Calculated properties

Hf2AlC MAX phase in P6_3/mmc, No. 194 (compare: mixture) was studied in BEEF-vdW, where its formation energy in BEEF-vdW equals -0.668 eV per atom, its spread of the formation energy over BEEF-vdW's ensemble equals 0.125 eV per atom, its spread of the energy above the mixture of its competing phases equals 30 meV per atom and its share of the ensemble in which it lies below the mixture of its competing phases equals 29 %.
Within BEEF-vdW, FePd5 in Cmmm, No. 65 (compare: mixture) is found to have a formation energy in BEEF-vdW of -0.099 eV per atom, a spread of the formation energy over BEEF-vdW's ensemble of 0.049 eV per atom, a spread of the energy above the mixture of its competing phases of 3 meV per atom and a share of the ensemble in which it lies below the mixture of its competing phases of 95 %.
Within BEEF-vdW, Cs12K3Au4 in Im-3m, No. 229 (compare: elements) is found to have a formation energy in BEEF-vdW of -0.199 eV per atom and a spread of the formation energy over BEEF-vdW's ensemble of 0.096 eV per atom.
ZrSi2-type HfSi2 (compare: mixture) was studied in BEEF-vdW, where its formation energy in BEEF-vdW equals -0.529 eV per atom, its spread of the formation energy over BEEF-vdW's ensemble equals 0.197 eV per atom, its spread of the energy above the mixture of its competing phases equals 72 meV per atom and its share of the ensemble in which it lies below the mixture of its competing phases equals 52 %.
NdMo6Te8 in R-3, No. 148 (compare: mixture) was studied in BEEF-vdW, where its formation energy in BEEF-vdW equals -0.352 eV per atom, its spread of the formation energy over BEEF-vdW's ensemble equals 0.098 eV per atom, its spread of the energy above the mixture of its competing phases equals 21 meV per atom and its share of the ensemble in which it lies below the mixture of its competing phases equals 0.00 %.
211 MAX phase Zr2AlC (compare: mixture) was studied in BEEF-vdW, where its formation energy in BEEF-vdW equals -0.659 eV per atom, its spread of the formation energy over BEEF-vdW's ensemble equals 0.132 eV per atom, its spread of the energy above the mixture of its competing phases equals 43 meV per atom and its share of the ensemble in which it lies below the mixture of its competing phases equals 21 %.